Compound & Space group & Theory & Remark & Formation energy [eV/atom] & expt. \\
\hline
MgCuNiAl & F-43m & PET-OMat-S (machine-learned potential) & - & -0.30 & - \\
W2IrRh & Pmm2 & r²SCAN & - & -0.22 & - \\
BaAu₂GaGe & No. 119 & PBEsol & - & -0.55 & - \\
HgInBr & No. 216 & vdW-DF2 & - & -0.64 & - \\
diindium selenide (In₂Se) & No. 164 & MS2 & doubtful: it includes the strain energy of another functional's geometry & -0.26 & - \\
MnIrPtAu & No. 47 & LDA & not the ground state & 0.09 & - \\
disodium trisulfide (Na₂S₃) & No. 43 & rev-vdW-DF2 & doubtful: it includes the strain energy of another functional's geometry & -0.78 & Na2S3 (phase not stated): formation enthalpy = -103.4 kcal/mol (298 K) \\
PCl2Br & P1 & rVV10 & - & -0.76 & - \\